First-principles data

Formula  Case  Theory  Remark  TS O···Si distance (bond cleavage) [Å]  TS imaginary mode frequency with a frozen slab (absolute value) [cm^-1]  q_Bader(ads) at the TS [e]  ZPE difference between transition state and initial state [eV]
surface reaction SiOH_ads → OH_ads + Si_ads on single-crystal Ru(0001)  -  rev-vdW-DF2  -  2.37  97  0.08  -0.02
elementary step *SiH2OC(CH3)(CHC(CH3)(O)) → *acac + *SiH2 over RuSi(110) (CsCl-type, Ru/Si-terminated)  acac: acetylacetonate  rev-vdW-DF2  -  2.43  101  -0.88  -0.07
the reaction SiCl2OH* → SiCl2* + OH* on Si-terminated tetragonal MoSi2(112)  -  rev-vdW-DF2  -  2.10  103  -0.66  -0.02
bond scission of adsorbed SiClOCH3 that gives CH3O* and SiCl* on the Si-terminated (10-12) surface of NbSi2  -  rev-vdW-DF2  the barrier may be too low, as DFT didn't follow the whole path  2.09  56  -0.74  -0.03
bond scission of adsorbed SiCl3OCH3 that gives CH3O* and SiCl3* on the Si-terminated (10-12) surface of TaSi2  -  rev-vdW-DF2  DFT didn't follow the whole path  1.76  31  -0.41  -0.01
the reaction SiOC(CH3)(CHC(CH3)(O))* → acac* + Si* on Co/Si-terminated CoSi(100)  acac: acetylacetonate  rev-vdW-DF2  -  2.44  83  -0.71  -0.01
the reaction Si(CH3)2(OC(CH3)(CHC(CH3)(O)))* → acac* + Si(CH3)2* on Ir(111)  acac: acetylacetonate  rev-vdW-DF2  -  2.49  140  0.14  -0.05
surface reaction SiHOH_ads → OH_ads + SiH_ads on tetragonal WSi2(112), Si termination  -  rev-vdW-DF2  -  1.77  126  -0.14  -0.02
cleavage of adsorbed SiHOCH(CH2N(CH3)2)(CH3) into surface-bound 1-dimethylamino-2-propoxide and SiH on the nickel-terminated (100) face of delta-Ni2Si (axes chosen so that b < a < c)  dmap: 1-dimethylamino-2-propoxide  rev-vdW-DF2  -  2.46  60  -0.27  -0.02
formation of dmap* and SiH2* from SiH2OCH(CH2N(CH3)2)(CH3)* on the NiSi(111) surface terminated by Ni and Si  dmap: 1-dimethylamino-2-propoxide  rev-vdW-DF2  -  2.24  124  -0.44  -0.03
bond scission of adsorbed SiIOH that gives OH* and SiI* on the Si-terminated (110) surface of Mo3Si  -  rev-vdW-DF2  -  2.21  91  -0.78  -0.01
the reaction SiO* → O* + Si* on Al/Ni-terminated NiAl(110)  -  rev-vdW-DF2  -  2.88  158  -1.45  -0.02
decomposition of adsorbed SiH2OC(CH3)(CHC(CH3)(O)) to adsorbed acetylacetonate and adsorbed SiH2 on the silicon-terminated (011) face of RhSi in the MnP structure (indexed with b < a < c)  acac: acetylacetonate  rev-vdW-DF2  -  2.08  136  -0.56  -0.07
the reaction SiOC(CH3)(CHC(CH3)(O))* → acac* + Si* on Co(0001)  acac: acetylacetonate  rev-vdW-DF2  -  2.15  56  -0.73  -0.05
bond scission of adsorbed SiCl3OH that gives SiCl3* and OH* on the Si-terminated (110) surface of Mo5Si3  -  rev-vdW-DF2  the saddle is mainly another motion than the bond's breaking  1.73  81  -0.26  0.00
reaction cyclo[C(CF3)CHC(CF3)OSiO]* → SiOC(CF3)(CHC(CF3)(O))* on Rh(211)  -  rev-vdW-DF2  -  2.32  64  0.08  -0.02